Q: What does B3LYP-D4/C-PCM give for the second intermediate in the aqueous cleavage of the Si-O bond of Si(OH)3-OH by H3PO4 (2 further explicit waters, etchant at 1 mol/L, associative path; at this point: adduct)?
A: The Si–O distance to the leaving group is 2.062 angstrom.

Q: What does B3LYP-D4/C-PCM give for the third intermediate in the aqueous cleavage of the Si-O bond of SiF3-OGa(OH)2(H2O) (a cluster model of a silicate of Ga) by HF2⁻ (3 further explicit waters, etchant at 1 mol/L, associative path; at this point: adduct)?
A: The Si–O distance to the leaving group is 1.826 angstrom.

Task: estimate the B3LYP-D4/C-PCM result for the second transition state in the aqueous cleavage of the Si-O bond of Si(CF3)(OH)2-OSiH3 (a cluster model of a low-k film or a silane's monolayer) by water (3 further explicit waters, in pure water, associative path; at this point: H transfer).
Answer: Si–O distance to the leaving group 1.662 angstrom and imaginary frequency magnitude 441 cm⁻¹

Task: estimate the B3LYP-D4/C-PCM result for the intermediate in the aqueous cleavage of the Si-O bond of Si(OH)2-O in the ring Si(OH)2O(SiH2O) (a cluster model of strained SiO2) by HO2⁻ (keeping its O-O bond) (3 further explicit waters, etchant at 1 mol/L, associative path; at this point: adduct).
Answer: Si–O distance to the leaving group 1.735 angstrom

Q: What does B3LYP-D4/C-PCM give for the first TS on the Si–O cleavage pathway for water attack on the SiO2 model cluster Si(OSiH3)(OH)2-OSiH3 in aqueous solution (1 further explicit water, in pure water, associative path; at this point: Si-O forms and 2 H transfers)?
A: The Si–O distance to the leaving group is 1.764 angstrom, the imaginary frequency magnitude is 587 cm⁻¹, the length of the forming Si–O bond is 1.766 angstrom and the attack angle relative to the bond to the leaving group is 87 °.

Task: estimate the B3LYP-D4/C-PCM result for the second transition state in the aqueous cleavage of the Si-O bond of Si(CH3)(OH)2-OSiH3 (a cluster model of a low-k organosilicate) by acid hydrolysis with H3O⁺ (no further explicit waters, etchant at 1 mol/L, associative path; at this point: Si-O breaks).
Answer: Si–O distance to the leaving group 2.372 angstrom and imaginary frequency magnitude 115 cm⁻¹

Q: What does B3LYP-D4/C-PCM give for the third transition state in the aqueous cleavage of the Si-O bond of SiF3-OAl(OH)3⁻ (a cluster model of a silicate of Al) by HF with H3O⁺ (3 further explicit waters, etchant at 1 mol/L, its parts already together, associative path; at this point: Si-O forms)?
A: The Si–O distance to the leaving group is 1.725 angstrom, the imaginary frequency magnitude is 74 cm⁻¹, the length of the forming Si–O bond is 2.898 angstrom and the attack angle relative to the bond to the leaving group is 72 °.

Task: estimate the B3LYP-D4/C-PCM result for the intermediate in the aqueous cleavage of the Si-O bond of Si(NH2)(OH)2-OSiH3 (a cluster model of silicon oxynitride) by H2PO4⁻ (3 further explicit waters, etchant at 1 mol/L, associative path; at this point: adduct).
Answer: Si–O distance to the leaving group 1.669 angstrom

Q: What does B3LYP-D4/C-PCM give for the third intermediate in the aqueous cleavage of the Si-O bond of Si(NH2)(OH)2-OSiH3 (a cluster model of silicon oxynitride) by HO2⁻ (keeping its O-O bond) (3 further explicit waters, etchant at 1 mol/L, associative path; at this point: adduct)?
A: The Si–O distance to the leaving group is 1.779 angstrom.

Task: estimate the B3LYP-D4/C-PCM result for the second intermediate in the aqueous cleavage of the Si-O bond of Si(OH)2-O in the ring Si(OH)2O(SiH2O)4 (a cluster model of SiO2) by two HF (3 further explicit waters, etchant at 1 mol/L, its parts already together, associative path; at this point: adduct).
Answer: Si–O distance to the leaving group 1.870 angstrom, new-bond length d(Si–F) 1.702 angstrom and ∠(new ligand–central atom–leaving group) 179 °

Q: What does B3LYP-D4/C-PCM give for the first intermediate along the water-hydrolysis pathway of the Si-O bond of Si(OH)2F-OSiH3 (SiO2 cluster) in aqueous solution (2 further explicit waters, in pure water, associative path; at this point: adduct)?
A: The Si–O distance to the leaving group is 1.648 angstrom.

Q: What does B3LYP-D4/C-PCM give for the TS1 structure on the aqueous-phase pathway for Si–O scission of SiF3-OSi(OH)3 (a molecular model of SiO2) by the HF2⁻ anion (4 further explicit waters, etchant at 1 mol/L, associative path; at this point: Si-F forms and H transfer)?
A: The Si–O distance to the leaving group is 1.595 angstrom, the imaginary frequency magnitude is 197 cm⁻¹, the length of the forming Si–F bond is 2.271 angstrom and the attack angle relative to the bond to the leaving group is 83 °.

Q: What does B3LYP-D4/C-PCM give for the second transition state in the aqueous cleavage of the Si-O bond of SiF3-OTi(OH)3 (a cluster model of a silicate of Ti) by F⁻ (3 further explicit waters, etchant at 1 mol/L, associative path; at this point: Si-O forms)?
A: The Si–O distance to the leaving group is 1.662 angstrom, the imaginary frequency magnitude is 88 cm⁻¹, the length of the forming Si–O bond is 2.810 angstrom and the attack angle relative to the bond to the leaving group is 78 °.

Task: estimate the B3LYP-D4/C-PCM result for the third transition state in the aqueous cleavage of the Si-O bond of SiF3-OTi(OH)3 (a cluster model of a silicate of Ti) by water (helped by H3PO4) (3 further explicit waters, etchant at 1 mol/L, associative path; at this point: Si-O forms).
Answer: Si–O distance to the leaving group 1.713 angstrom, imaginary frequency magnitude 63 cm⁻¹, length of the forming Si–O bond 3.062 angstrom and attack angle relative to the bond to the leaving group 77 °

Task: estimate the B3LYP-D4/C-PCM result for the second intermediate in the aqueous cleavage of the Si-O bond of Si(OSiH3)2(OH)-OH (a cluster model of SiO2) by F⁻ with NH4⁺ (3 further explicit waters, etchant at 1 mol/L, its parts already together, associative path; at this point: adduct).
Answer: Si–O distance to the leaving group 1.662 angstrom, new-bond length d(Si–F) 1.721 angstrom and ∠(new ligand–central atom–leaving group) 92 °

Q: What does B3LYP-D4/C-PCM give for the third transition state in the aqueous cleavage of the Si-O bond of Si(OH)3-OH by H2PO4⁻ (3 further explicit waters, etchant at 1 mol/L, associative path; at this point: Si-O breaks)?
A: The Si–O distance to the leaving group is 2.218 angstrom and the imaginary frequency magnitude is 103 cm⁻¹.

Q: What does B3LYP-D4/C-PCM give for the second transition state in the aqueous cleavage of the Si-O bond of Si(OSiH3)(CH3)2-OSiH3 (a cluster model of a low-k organosilicate) by HF with H3PO4 (3 further explicit waters, etchant at 1 mol/L, its parts already together, associative path; at this point: Si-O breaks and H transfer)?
A: The Si–O distance to the leaving group is 1.915 angstrom and the imaginary frequency magnitude is 439 cm⁻¹.

Q: What does B3LYP-D4/C-PCM give for the third transition state for cleavage of the Si–O bond in the SiO2 cluster model SiF3-OSiF3 by HF2⁻ in aqueous solution (3 further explicit waters, etchant at 1 mol/L, associative path; at this point: Si-O breaks and H transfer)?
A: The Si–O distance to the leaving group is 3.039 angstrom and the imaginary frequency magnitude is 53 cm⁻¹.

Task: estimate the B3LYP-D4/C-PCM result for the second transition state in the aqueous cleavage of the Si-O bond of Si(OH)3-OTi(OH)3 (a cluster model of a silicate of Ti) by water (helped by H3PO4) (3 further explicit waters, etchant at 1 mol/L, associative path; at this point: Si-O breaks).
Answer: Si–O distance to the leaving group 2.279 angstrom and imaginary frequency magnitude 193 cm⁻¹

Q: What does B3LYP-D4/C-PCM give for the fourth intermediate in the aqueous cleavage of the Si-O bond of Si(OSiH3)2F-OSiH3 (a cluster model of SiO2) by water (helped by F⁻) (3 further explicit waters, etchant at 1 mol/L, associative path; at this point: adduct)?
A: The Si–O distance to the leaving group is 1.897 angstrom.

Q: What does B3LYP-D4/C-PCM give for the second transition state in the aqueous cleavage of the Si-O bond of SiH3-OH by water (helped by H3PO4) (3 further explicit waters, etchant at 1 mol/L, associative path; at this point: Si-O breaks and H transfer)?
A: The Si–O distance to the leaving group is 2.072 angstrom and the imaginary frequency magnitude is 593 cm⁻¹.

Task: estimate the B3LYP-D4/C-PCM result for the third intermediate in the aqueous cleavage of the Si-O bond of SiF3-OHf(OH)3 (a cluster model of a silicate of Hf) by HF2⁻ (3 further explicit waters, etchant at 1 mol/L, associative path; at this point: adduct).
Answer: Si–O distance to the leaving group 1.818 angstrom

Task: estimate the ωB97X-D3(BJ) result for the gas-phase protolysis SiF(OH)3 + H2O → Si(OH)4 + HF.
Answer: Si-O distance (new bond, first product) 1.64 angstrom, Mayer bond index for the Si-O bond formed in the first product 1.25, Si Hirshfeld charge (first product) 0.57 e, newly formed H–F bond distance in product 2 0.93 angstrom and Mayer bond order between the newly bonded H and F atoms in the second product 0.97

Task: estimate the B3LYP-D4/C-PCM result for the second intermediate in the aqueous cleavage of the Si-O bond of Si(OH)3-OSi(CH3)3 (a cluster model of a silylated oxide or low-k film) by H3PO4 (3 further explicit waters, etchant at 1 mol/L, associative path; at this point: adduct).
Answer: Si–O distance to the leaving group 1.624 angstrom

Task: estimate the B3LYP-D4/C-PCM result for the first transition state in the aqueous cleavage of the Si-O bond of Si(CF3)(OH)2-OSiH3 (a cluster model of a low-k film or a silane's monolayer) by water (helped by H3PO4) (3 further explicit waters, etchant at 1 mol/L, associative path; at this point: Si-O forms).
Answer: Si–O distance to the leaving group 1.622 angstrom, imaginary frequency magnitude 74 cm⁻¹, length of the forming Si–O bond 2.235 angstrom and attack angle relative to the bond to the leaving group 84 °

Q: What does B3LYP-D4/C-PCM give for the first transition state in the aqueous cleavage of the Si-O bond of Si(OH)3-OTi(OH)3 (a cluster model of a silicate of Ti) by acid hydrolysis with H3O⁺ (3 further explicit waters, etchant at 1 mol/L, associative path; at this point: Si-O forms and H transfer)?
A: The Si–O distance to the leaving group is 1.696 angstrom, the imaginary frequency magnitude is 661 cm⁻¹, the length of the forming Si–O bond is 1.860 angstrom and the attack angle relative to the bond to the leaving group is 86 °.

Q: What does B3LYP-D4/C-PCM give for the second transition state in the aqueous cleavage of the Si-O bond of Si(OH)3-OSi(CH3)3 (a cluster model of a silylated oxide or low-k film) by water (helped by H3PO4) (3 further explicit waters, etchant at 1 mol/L, associative path; at this point: 2 H transfers)?
A: The Si–O distance to the leaving group is 1.825 angstrom and the imaginary frequency magnitude is 670 cm⁻¹.

Task: estimate the ωB97X-D3(BJ) result for the gas-phase protolysis SiCl(CH3)3 + CH3C(O)OH → Si(CH3)3(OC(CH3)(O)) + HCl.
Answer: Si-O distance (new bond, first product) 1.71 angstrom, Mayer bond index for the Si-O bond formed in the first product 1.00, Si Hirshfeld charge (first product) 0.45 e, newly formed H–Cl bond distance in product 2 1.28 angstrom and Mayer bond order between the newly bonded H and Cl atoms in the second product 0.99

Task: estimate the B3LYP-D4/C-PCM result for the intermediate in the aqueous cleavage of the Si-O bond of Si(OH)3-OH by water (helped by acetic acid) (3 further explicit waters, etchant at 1 mol/L, associative path; at this point: adduct).
Answer: Si–O distance to the leaving group 1.963 angstrom

Q: What does B3LYP-D4/C-PCM give for the second transition state in the aqueous cleavage of the Si-O bond of Si(OH)3-OPO(OH)2 (a cluster model of phosphosilicate glass) by HF2⁻ with NH4⁺ (3 further explicit waters, etchant at 1 mol/L, its parts already together, associative path; at this point: Si-O breaks and H transfer)?
A: The Si–O distance to the leaving group is 2.242 angstrom and the imaginary frequency magnitude is 150 cm⁻¹.

Q: What does B3LYP-D4/C-PCM give for the intermediate in the aqueous cleavage of the Si-O bond of SiH(SiH3)2-OH (a cluster model of silicon) by acid hydrolysis with H3O⁺ (3 further explicit waters, etchant at 1 mol/L, associative path; at this point: adduct)?
A: The Si–O distance to the leaving group is 2.213 angstrom.

Q: What does B3LYP-D4/C-PCM give for the first transition state in the aqueous cleavage of the Si-O bond of SiF3-OAl(OH)2(H2O) (a cluster model of a silicate of Al) by acid hydrolysis with H3O⁺ (3 further explicit waters, etchant at 1 mol/L, associative path; at this point: Si-O forms and H transfer)?
A: The Si–O distance to the leaving group is 1.597 angstrom, the imaginary frequency magnitude is 366 cm⁻¹, the length of the forming Si–O bond is 1.928 angstrom and the attack angle relative to the bond to the leaving group is 89 °.